Calculated properties

DFT (r2SCAN) gives Cs2Rb2HFBr2 (P2/m) a highest zone-centre vibration of the computed cell of 599.1 cm⁻¹. PET-OMat-S (machine-learned potential) predicts that NiPtF6 (R-3) has a highest zone-centre vibration of the computed cell of 589.4 cm⁻¹. hybrid DFT (HSE06) predicts that MgMn2O3 (Immm) (on the lattice of MgCu2O3) has a highest zone-centre vibration of the computed cell of 650.3 cm⁻¹ and a largest spin moment on one atom of 4.271 μB. SevenNet-0 (machine-learned potential) predicts that ordered Mo1.5W0.5N (Pmm2) has a highest zone-centre vibration of the computed cell of 518.9 cm⁻¹ and an energy of mixing from Mo2N and W2N in the Pmmn structure of 14.71 meV/atom.